Calculated properties

Sn3 cluster adsorbed on the bare theta-TaN(0001) surface with Ta termination, lowest heaped or upright form by GGA-PBEsol (remark: the program warned about an electronic state) -> minimum intra-cluster Sn-Sn bond length 2.62 Å, nearest-neighbor distance to a surface Ta atom 2.78 Å, total Bader charge of the cluster -0.31 e, net Hirshfeld spin moment of the cluster 0.9 μB, E<sub>adh</sub>, frozen free-cluster reference (positive = bound) 3.38 eV
a 3-atom Sn cluster on Ru(0001), with a quarter layer of O in hcp hollows (2×2), lowest flat-lying form by r2SCAN+rVV10 (remark: the slab's magnetism may be an artefact) -> minimum intra-cluster Sn-Sn bond length 3.15 Å, nearest-neighbor distance to a surface Ru atom 2.68 Å, total Bader charge of the cluster 1.22 e, net Hirshfeld spin moment of the cluster 0.0 μB, E<sub>adh</sub>, frozen free-cluster reference (positive = bound) 8.03 eV